First-principles data

Within optB88-vdW//rev-vdW-DF2, Ir(cyclo[CCHCHCHCH])(C2H4)2 adsorbed on Si-terminated IrSi(011) (axes b < a < c) (remark: the same calculation in rev-vdW-DF2 missed its lab check) is found to have a formation energy w.r.t. Ir(s) + CH4(g) + H2(g) of 8.55 eV.
CHC adsorbed on the N-precovered (13.8 nm⁻²), Al/Sc-terminated Al3Sc(111) surface (1.16 nm² cell) was studied in RPBE//rev-vdW-DF2 (remark: the same calculation in rev-vdW-DF2 missed its lab check on clean surfaces; the surface itself rearranges; the layer rearranges into a lower form than its reference; the layer is metastable), where its formation energy referenced to gas-phase CH4 and H2 equals 3.73 eV and its coverage-induced change in adsorption energy from the clean surface (positive if weaker) equals 0.02 eV.
a-InGaZnO4 with interstitial F (at a site where it rests at charge -1 as a fluoride ion, with F bonded to Zn at 2.03 Å, Zn at 2.06 Å, In at 2.23 Å, Fermi level at the conduction band minimum, against ½F2) was studied in HSE (remark: a learned potential made the glass; not checked against measurements; one site in one model), where its E_f (q = -1) equals -3.54 eV.
Within r²SCAN+rVV10//rev-vdW-DF2, Hf/N-terminated HfN(100) with adsorbed Hf(NH)Br (remark: the same calculation in rev-vdW-DF2 missed its lab check; the program warned about an electronic state) is found to have a ΔE_form (ref. Hf(s), HBr(g), NH3(g), H2(g)) of -3.80 eV.